Simulation summary

ordered In0.25Al0.75P in P3m1, No. 156; r2SCAN; calculated band gap: 1.80 eV
Ag2B in Fm-3m, No. 225; PBEsol; calculated band gap: 0.00 eV